Computed values

[r2SCAN] BaV2O6 [C2/m]: volume per atom = 14 Å^3/atom
[r2SCAN] NpNi4Hg [F-43m]: volume per atom = 14 Å^3/atom
[r2SCAN+rVV10] La6SbSe5 [C2/m]: volume per atom = 29 Å^3/atom
[r2SCAN] Hf2Cu2Ga3 [Cmcm]: volume per atom = 16 Å^3/atom
[r2SCAN] Zr6CuZn [Pm-3]: volume per atom = 20 Å^3/atom
[r2SCAN+U] NiPt12O16 [P-1]: volume per atom = 12 Å^3/atom
[r2SCAN] LuPtGe [Pnma]: volume per atom = 18 Å^3/atom
[r2SCAN+rVV10] LiNpCl6 [R-3]: volume per atom = 25 Å^3/atom